Calculated properties

Compound, Space group, System, Functional, Remark, Surface energy σ [J m-2]
monoclinic La3Au2As4, "C2/m, #12", "(110) face, 7.9 Å thick film", HSE06 hybrid DFT, doubtful: it includes the strain energy of another functional's geometry, 0.8
tetragonal NiTaO4, "I41md, #109", "(110) face, 11.6 Å thick film", r2SCAN meta-GGA, -, 1.1
rhombohedral InGaAl3Sb5, "R3m, #160", "(11-20) face, 4.4 Å thick film", HSE06 hybrid DFT, -, 0.4
Ti2Fe, I4/mmm, "(110) surface, 12.5 Å film", MACE-MPA-0 (machine-learned potential), -, 1.9
LaScPd2, P4/mmm, "(110) surface, 9.5 Å film", r2SCAN+SOC, -, 0.9
Nb2MoZn, P4/mmm, "(110) surface, 4.6 Å film", r2SCAN+SOC, doubtful: it includes the strain energy of another functional's geometry, 2.3
trigonal CuZnOS, "P3m1, #156", "(11-20) face, 6.6 Å thick film", MACE-MPA-0 (machine-learned potential), -, 0.4
hexagonal Sc2N, "P63mc, #186", "(11-20) face, 4.8 Å thick film", PET-OMAD-S (machine-learned potential), "doubtful: the cells may differ in a second way, such as a distortion that only some of them made, so their differences needn't come from the stated change", 1.7
cubic YGa3, "Pm-3m, #221", "(111) face, 12.2 Å thick film", WC, doubtful: it includes the strain energy of another functional's geometry, 1.0
monoclinic La6NSe3S2, "C2/m, #12", "(010) face, 18.4 Å thick film", WC, doubtful: it includes the strain energy of another functional's geometry, 1.0
PtNiZn3, C2/c, "(001) surface, 6.4 Å film", vdW-DF-cx, doubtful: it includes the strain energy of another functional's geometry, 1.9
monoclinic InGa2AsSb2, "Cm, #8", "(010) face, 4.3 Å thick film", GAM, doubtful: it includes the strain energy of another functional's geometry, 0.2
TiRu2Ni3Al4, P4mm, "(110) surface, 4.2 Å film", r2SCAN meta-GGA, -, 2.1
hexagonal Pt5Al, "P-62m, #189", "(10-10) face, 16.6 Å thick film", HSE06 hybrid DFT, doubtful: it includes the strain energy of another functional's geometry, 1.9
La2ZnIn, P4/mmm, "(110) surface, 10.6 Å film", r2SCAN+SOC, "doubtful: the cells may differ in a second way, such as a distortion that only some of them made, so their differences needn't come from the stated change", 0.8
Ba2Cu2BiS5, C2/m, "(010) surface, 6.0 Å film", r2SCAN+D3(BJ)-ATM, -, 0.8